elemental silicon, manganese interstitial, charge 0, spin 3/2, about C3v symmetry, nucleus: Si with 4 Si at 2.34 to 2.42 Å and 1 Mn at 2.43 Å, 2.43 Å from the atom with the most spin, mean of 3 alike
functional: HSE
remark: the isotropic part lacks core polarization
isotropic HFCC of ²⁹Si: 24.6 MHz
²⁹Si dipolar hyperfine coupling T (A∥ = a$_{iso}$ + 2T): 1.98 MHz